HSE06 ΔSCF on r2SCAN+rVV10 geometries gives a B atom (bonded to 3 Cl, and to O of the surface) of intact adsorbed BCl3 on AlN(10-10) fully covered with Al-OH and N-H groups (one OH per top Al, one H per top N) (at a coverage of 1.08/nm²) (remark: its lab check passed, but had no case like this; the surface is metastable, as it has a lower form; a bond of the surface opens) a B 1s core ionization energy (relative to the vacuum level of the surface with no adsorbate, calibrated using one experimental peak) of 196.97 eV.